With transition-state theory on rev-vdW-DF2//r2SCAN+rVV10 (no better than guessing on published processes), we obtain for the initial uptake of bis(2,4-dimethylpentadienyl)ruthenium with no inhibitor on clean ruthenium (0001) versus OH-terminated amorphous Ta2O5 (4.7 OH/nm²) (precursor supplied at 10 Pa) (remark: this method missed its lab check on sticking probabilities; first steps on ideal surfaces, not a film's selectivity; one patch of a glass that a learned potential made; the slab has a lower form; this approach missed its lab check on selectivity; uptake on Ru(0001) may be too high; uptake on Ta2O5 may be too high) a log10 of the uptake rate ratio of Ru(0001) to Ta2O5 at 150 °C of 1.6, a log10 of the uptake rate ratio of Ru(0001) to Ta2O5 at 250 °C of 1.1 and a log10 of the uptake rate ratio of Ru(0001) to Ta2O5 at 350 °C of 0.9.